(001)-oriented FeKP surface in P4/nmm, No. 129 by r2SCAN+rVV10 => electron work function 2.09 eV
InBi3O6 in R-3, No. 148, spin polarization neglected by r2SCANh => formation energy -1.33 eV/atom
Cd3AuPd4 in Pmmm, No. 47 by r²SCAN => net magnetization 0.00 Bohr magnetons per atom
Mo5C2 in C2/c, (100) surface by r²SCAN => surface energy σ 2.47 J m-2
(001)-oriented AgTlTe2 surface in P4/nmm, No. 129 by r2SCAN+rVV10 => surface energy σ 0.30 J m-2
Ti2ZrO6 in C2/m, No. 12 by HSE06 => computed VBM–CBM gap 4.67 eV
Ga3Au2Y3 in Cmcm, No. 63, helium interstitial (He_i) by r²SCAN (remark: in a cell of 32 atoms) => binding energy (BE) of one additional He atom -1.22 eV, partial atomic volume of a single added He atom 1.3 Å³
Pd5Se4 in P21/c, No. 14 by r2SCAN+rVV10 => V/N 18.5 Å³/atom
Sc2NCl2 in P-3m1, No. 164 by vdW-DF3-opt2 => V/N 16.9 Å³/atom
Ru8FeNb16B16 in P1, No. 1, spin polarization neglected by r²SCAN => V/N 11.9 Å³/atom
PtIn16Ga15Sb32 in I-4m2 by r2SCAN+rVV10 => V/N 31.4 Å³/atom
V2GdO4 in Pnma, No. 62 by HSE06 => largest site-resolved magnetic moment 6.85 μ_B, μ_0M_s 0.00 T, E(lowest non-FM order) − E(FM) -51 meV per magnetic atom